DFT results

r2SCAN+rVV10 predicts that a gain peak (mostly the antisymmetric deformation of CH3 bonded to Si) in the infrared difference spectrum (after less before, reacting groups only, field normal to the surface, 20 cm-1 line width) of the step SiMe3(NMe2) → SiMe3* + NMe2* on Si₃N₄(0001) (β phase, clean surface) (1.5 nm² cell) (remark: such values missed their lab check in r2SCAN+rVV10; the product may have lower forms) has a wave number (harmonic) of 1423 cm⁻¹. PBEsol on HSE06 geometries gives F on O's site next to Y on Zr's site in monoclinic ZrO2 (P21/c) (charge -1, spin 1/2, on the O site with 3 Zr at a mean 2.09 Å, about C1 symmetry, nucleus: Zr with 7 O at 2.05 to 2.29 Å, 5.71 Å from the atom with the most spin) (remark: hardly checked against measurements for such a metal; the orbital term is left out, and may be large; the isotropic part lacks core polarization) a ⁹¹Zr anisotropic hyperfine coupling constant b (A∥ = a + 2b) of 0.66 MHz. LC-ωPBE-D3(BJ)/SMD//B3LYP-D4 gives the aqueous cleavage of the Si-O bond of Si(CH3)2(OH)-OSi(OH)3 (a cluster model of a low-k organosilicate) by H2F3⁻ (3 further explicit waters, etchant at 1 mol/L, associative path) (remark: this method missed its lab check) a Gibbs free energy barrier at 25 °C (largest rise from the reactants or any preceding minimum) of 74.8 kJ/mol and a log10 of the Eyring rate constant per bond (s⁻¹) at 25 °C and 1 M etchant of -0.3. HSE06 on r2SCAN geometries gives a Zn atom (bonded to 4 O; 2.88 Å from the defect) at interstitial H (charge +1; as a hydroxyl; nearest metals Zn at 2.3 Å, Zn at 2.4 Å, In at 2.7 Å, Zn at 2.9 Å and In at 2.9 Å) in a-InZnO (In:Zn = 2:1) (remark: such values missed their lab check; a learned potential made the glass) a nuclear quadrupole coupling constant C_Q of ⁶⁷Zn of -23.0 MHz. r2SCAN gives a substitutional rhenium impurity at the tungsten site complexed with a selenium-site vacancy in 2H-WSe₂ (2H polytype, at the measured lattice, charge +1) (remark: such values missed their lab check, which had only other elements) a W 4f core-electron binding energy shift ΔCEBE referenced to defect-free bulk (initial-state model, mean of 2 atoms at a distance of 2.5 Å from the defect centre) of 0.56 eV, a Se 3d core-electron binding energy shift ΔCEBE referenced to defect-free bulk (initial-state model, mean of 2 atoms at a distance of 2.6 Å from the defect centre) of 0.57 eV, a Se 3d EB(defective) − EB(pristine) in the initial-state picture for an atom 2.7 Å from the defect centre of 0.51 eV, a Se 3d core-electron binding energy shift ΔCEBE referenced to defect-free bulk (initial-state model, mean of 2 atoms at a distance of 3.4 Å from the defect centre) of 0.38 eV, a W 4f core-electron binding energy shift ΔCEBE referenced to defect-free bulk (initial-state model, mean of 2 atoms at a distance of 3.5 Å from the defect centre) of 0.47 eV and a Se 3d core-electron binding energy shift ΔCEBE referenced to defect-free bulk (initial-state model, mean of 2 atoms at a distance of 3.5 Å from the defect centre) of 0.68 eV. r2SCAN+rVV10 predicts that the band of the O-H stretch of weakly hydrogen-bonded OH bonded to Si (the higher in wavenumber of 2 such; one mode per cell) at the reacting site before the step In-O-H* + HfCl4 → In-O-HfCl3* + HCl (earlier: InMe3 binds at O-H and loses Me as CH4, then H2O replaces the grafted group's Me with OH, releasing CH4 (twice)) on (101) surface of α-cristobalite SiO₂ with 4.9 Q³ silanols/nm² (1.6 nm² cell) (remark: such values missed their lab check in r2SCAN+rVV10) has a wave number (harmonic) of 3768 cm⁻¹ and an ω_harm (D in place of H) of 2745 cm⁻¹. DD-r2SCAN gives a substitutional calcium impurity at the aluminum site complexed with a substitutional silicon impurity at the aluminum site in α-Al₂O₃ (R3̄c) (in its lowest form at each charge) (remark: not checked against measurements) a P_min (q = -2, EF at VBM), lowest principal value of the elastic dipole tensor Pij (P > 0 for expansion) of 16.5 eV, an elastic dipole tensor, middle principal component, q = -2, EF at VBM, positive if the defect expands the lattice of 46.5 eV and a highest elastic dipole principal value for the defect with charge -2, Fermi level at the top of the valence band (expansion positive) of 51.3 eV. r2SCAN predicts that HfO₂ + 6.25 at.% Y (cation basis), orthorhombic Pbca, antipolar, with 1.56% of O sites empty to balance the dopant charge (clamped to the polar phase's (111) plane at +3% biaxial strain, in its own lowest orientation, one quasi-random Hf30Y2O63 cell) (remark: not checked against measurements) has a pseudocubic short-axis length of 5.126 Å, a second-longest pseudocubic lattice parameter of 5.141 Å and a longest edge of the pseudocubic cell of 5.297 Å.